* baddeleyite-type hafnium oxide, N at an interstitial site (N<sub>i</sub>), net spin 0 μB at charge +1 and 1 μB at charge 0, in a metastable form at charge +1: DD-r2SCAN (remark: a lower electronic state was found; one vibration describes it poorly; from an extrapolated curve; such values missed their lab check) Huang Rhys factor (charge 0, from the geometry of charge +1) 150
* quartz (silica) [P3<sub>2</sub>21], B-for-Si substitution (B<sub>Si</sub>), net spin 1 μB at charge 0 and 0 μB at charge -1: HSE (remark: one vibration describes it poorly; such values missed their lab check) Huang Rhys factor (charge 0, from the geometry of charge -1) 29, effective phonon energy (charge 0, along the 0/-1 configuration coordinate) 28 meV, Huang Rhys factor (charge -1, from the geometry of charge 0) 36, effective phonon energy (charge -1, along the 0/-1 configuration coordinate) 67 meV, emission width at 0 K (electron capture at charge 0) 0.61 eV
* β-silicon nitride, Ge–vacancy complex (Ge<sub>Si</sub>–V<sub>N</sub>), on the N site with 3 Si neighbours at a mean 1.73 Å, net spin 0 μB at charge +3 and 1 μB at charge +2: r²SCAN (remark: one charge is never the lowest (negative U); one vibration describes it poorly; one charge would lose its carrier to a band; from an extrapolated curve; such values missed their lab check) Huang Rhys factor (charge +3, from the geometry of charge +2) 71
* corundum (alumina), Co at an interstitial site (Co<sub>i</sub>), net spin 0 μB at charge -1 and 1 μB at charge -2: r²SCAN (remark: a lower electronic state was found; one vibration describes it poorly; one charge would lose its carrier to a band; from an extrapolated curve; such values missed their lab check) Huang Rhys factor (charge -2, from the geometry of charge -1) 52